DFT results

LAK ΔSCF on r2SCAN geometries predicts that a Zn atom (neighbours O at 1.87, 1.97, 1.99 and 2.00 Å; nearest metal Zn at 3.08 Å; 2.41 Å from the defect) at interstitial H (charge +1; as a hydroxyl; nearest metals Zn at 2.4 Å, In at 2.4 Å, Zn at 2.5 Å, Zn at 2.7 Å and Zn at 2.7 Å) in amorphous In-Ga-Zn-O (In:Ga:Zn = 1:3:2) (remark: not checked against measurements; a learned potential made the glass; without the cell's charged background, about 0.2 eV higher per unit of positive charge) has a ΔEB(Zn 2p) with respect to the pristine-film Zn average of -0.13 eV.

ωB97M-V//ωB97X-D3(BJ) gives an intermediate of the gas-phase ligand exchange AlH(CH3)2 + Al(C2H5)3 → AlH(C2H5)(CH3) + Al(C2H5)2(CH3) (singlet, with both the old and the new bonds) (remark: not checked against measurements) an enthalpy change from the free reactants at 298 K of -90.0 kJ mol⁻¹.